{"compound": "ZnRe₂O₈ (zinc perrhenate)", "space_group": "P-3m1", "method": "r2SCAN+rVV10", "magnitude of the Re quadrupole coupling constant [MHz]": 81.2, "highest Re NQR frequency [MHz]": 24.4}
{"compound": "Hf2NiZn", "space_group": "P4/mmm", "method": "r²SCAN", "magnitude of the Ni quadrupole coupling constant [MHz]": 5.49, "highest Ni NQR frequency [MHz]": 2.74, "EFG tensor eigenvalue V_zz for Zn [×10²¹ V/m²]": 0.85, "(V_xx − V_yy)/V_zz at the Zn site": 0.00, "magnitude of the Zn quadrupole coupling constant [MHz]": 2.50, "highest Zn NQR frequency [MHz]": 0.751}
{"compound": "La₂Pd₆Sb₃", "space_group": "P-62m", "method": "r²SCAN", "magnitude of the Sb quadrupole coupling constant [MHz]": 39.2, "highest Sb NQR frequency [MHz]": 10.5}
{"compound": "ScMgGa₂", "space_group": "P4/mmm", "method": "r²SCAN", "magnitude of the Mg quadrupole coupling constant [MHz]": 2.62, "highest Mg NQR frequency [MHz]": 0.787, "EFG tensor eigenvalue V_zz for Ga [×10²¹ V/m²]": -7.17, "(V_xx − V_yy)/V_zz at the Ga site": 0.88, "magnitude of the Ga quadrupole coupling constant [MHz]": 29.6, "highest Ga NQR frequency [MHz]": 16.6}